Within hybrid DFT (HSE06), substitutional As on the O site (As_O) in B-Ta2O5 (site 8f (2 × Ta, mean bond length 1.92 Å)) is found to have a shortest As–O bond length, q = +5 of 1.69 Å, an arsenic displacement from the lattice site in the +5 charge state of 1.40 Å, a shortest As–O bond length, q = +3 of 1.78 Å, an arsenic displacement from the lattice site in the +3 charge state of 1.23 Å, a shortest As–Ta bond length, q = -1 of 2.33 Å and an arsenic displacement from the lattice site in the -1 charge state of 0.93 Å.
Substitutional As on the Ti site (As_Ti) in cubic SrTiO3 in Pm-3m was studied in DFT (r2SCAN), where its shortest As–O bond length, q = +1 equals 1.85 Å and its arsenic displacement from the lattice site in the +1 charge state equals 0.00 Å.
Within hybrid DFT (HSE06), the As interstitial (As_i) in orthorhombic HfZrO4 in Cmmm (remark: the guest may have taken a host atom's site) is found to have a shortest As–O bond length, q = +3 of 1.74 Å.
Within hybrid DFT (HSE06), substitutional As on the O site (As_O) in tetragonal ZrO2 is found to have a shortest As–O bond length, q = +7 of 1.77 Å, an arsenic displacement from the lattice site in the +7 charge state of 1.67 Å, a shortest As–O bond length, q = +5 of 1.76 Å, an arsenic displacement from the lattice site in the +5 charge state of 1.66 Å, a shortest As–O bond length, q = +1 of 1.91 Å and an arsenic displacement from the lattice site in the +1 charge state of 0.44 Å.
Substitutional As on the Hf site (As_Hf) in tetragonal HfO2 was studied in DFT (r2SCAN) (remark: this charge state isn't settled), where its shortest As–O bond length, q = +1 equals 1.73 Å, its arsenic displacement from the lattice site in the +1 charge state equals 0.00 Å, its shortest As–O bond length, q = -1 equals 1.83 Å, its arsenic displacement from the lattice site in the -1 charge state equals 0.44 Å, its shortest As–O bond length, q = -3 equals 2.08 Å and its arsenic displacement from the lattice site in the -3 charge state equals 1.02 Å.
Substitutional As on the W site (As_W) in monoclinic WO3 in P2_1/c was studied in DD-RSH-CAM (remark: this charge state isn't settled), where its shortest As–O bond length, q = +3 equals 1.62 Å, its arsenic displacement from the lattice site in the +3 charge state equals 0.69 Å, its shortest As–O bond length, q = +2 equals 1.65 Å, its arsenic displacement from the lattice site in the +2 charge state equals 0.75 Å, its shortest As–O bond length, q = 0 equals 1.74 Å and its arsenic displacement from the lattice site in the 0 charge state equals 0.32 Å.
The As interstitial (As_i) in α-quartz SiO2 was studied in DFT (r2SCAN), where its shortest As–O bond length, q = +3 equals 1.71 Å, its shortest As–O bond length, q = +2 equals 2.12 Å, its shortest As–O bond length, q = 0 equals 1.84 Å, its shortest As–O bond length, q = -1 equals 1.93 Å, its shortest As–Si bond length, q = -2 equals 2.30 Å and its shortest As–Si bond length, q = -3 equals 2.39 Å.
Within hybrid DFT (HSE06), substitutional As on the O site (As_O) in rhombohedral BaTiO3 in R3m is found to have a shortest As–O bond length, q = +5 of 1.87 Å, an arsenic displacement from the lattice site in the +5 charge state of 0.62 Å, a shortest As–O bond length, q = +3 of 1.81 Å, an arsenic displacement from the lattice site in the +3 charge state of 0.92 Å, a shortest As–O bond length, q = +1 of 1.93 Å and an arsenic displacement from the lattice site in the +1 charge state of 0.29 Å.
Substitutional As on the Zn site (As_Zn) in orthorhombic MgZnO2 in Pmc2_1 (alloy with ordered site occupancies) was studied in DFT (r2SCAN), where its shortest As–O bond length, q = +3 equals 1.72 Å, its arsenic displacement from the lattice site in the +3 charge state equals 0.02 Å, its shortest As–O bond length, q = +1 equals 1.83 Å and its arsenic displacement from the lattice site in the +1 charge state equals 0.04 Å.
Within DD-RSH-CAM, substitutional As on the Li site (As_Li) in ferroelectric LiTaO3 in R3c (remark: this charge state isn't settled) is found to have a shortest As–O bond length, q = +4 of 1.80 Å, an arsenic displacement from the lattice site in the +4 charge state of 0.29 Å, a shortest As–O bond length, q = +2 of 1.88 Å and an arsenic displacement from the lattice site in the +2 charge state of 0.29 Å.
Within DD-RSH-CAM, the As interstitial (As_i) in sapphire (Al2O3) (remark: the guest may have taken a host atom's site) is found to have a shortest As–O bond length, q = +5 of 1.75 Å and a shortest As–Al bond length, q = -3 of 2.15 Å.
Within DFT (r2SCAN), substitutional As on the Cu site (As_Cu) in cuprite Cu2O (remark: this charge state isn't settled) is found to have a shortest As–O bond length, q = +2 of 2.03 Å and an arsenic displacement from the lattice site in the +2 charge state of 0.03 Å.
Substitutional As on the Mg site (As_Mg) in cubic MgO in Fm-3m was studied in hybrid DFT (HSE06), where its shortest As–O bond length, q = -1 equals 2.07 Å, its arsenic displacement from the lattice site in the -1 charge state equals 0.63 Å, its shortest As–O bond length, q = -2 equals 2.03 Å, its arsenic displacement from the lattice site in the -2 charge state equals 0.75 Å, its shortest As–O bond length, q = -3 equals 1.90 Å and its arsenic displacement from the lattice site in the -3 charge state equals 1.05 Å.
Within hybrid DFT (HSE06), interstitial As in anatase TiO2 in I41/amd (remark: this charge state isn't settled) is found to have a shortest As–O bond length, q = +5 of 1.71 Å and a shortest As–O bond length, q = +3 of 1.79 Å.
As on In's site in ZnInGaO4 in R3m was studied in DD-RSH-CAM (remark: this charge state isn't settled), where its shortest As–O bond length, q = +2 equals 1.86 Å, its arsenic displacement from the lattice site in the +2 charge state equals 0.01 Å, its shortest As–O bond length, q = 0 equals 2.11 Å and its arsenic displacement from the lattice site in the 0 charge state equals 0.03 Å.
Within hybrid DFT (HSE06), substitutional As on the Nb site (As_Nb) in ferroelectric LiNbO3 is found to have a shortest As–O bond length, q = +4 of 1.66 Å, an arsenic displacement from the lattice site in the +4 charge state of 1.02 Å, a shortest As–O bond length, q = +2 of 1.66 Å, an arsenic displacement from the lattice site in the +2 charge state of 0.62 Å, a shortest As–O bond length, q = 0 of 1.78 Å and an arsenic displacement from the lattice site in the 0 charge state of 0.04 Å.